* AgGaNiSr (R3m): r²SCAN wavenumber of the lowest-lying optical phonon at the Brillouin zone centre (negative if imaginary) 77.70 cm^-1
* Ta2CoIr3 (R-3m): LDA DOS near E_F (about ±0.2 eV) 1.296 states/eV per atom
* Ca6Te2S3Se (C2), on the lattice of Sr6Te2S3Se: MS0 calculated min. direct gap 3.132 eV
* Hf2N2S (Immm), -3.6% uniaxial strain along [010]: HSE06+BSE refractive index at 589 nm including excitonic effects 2.863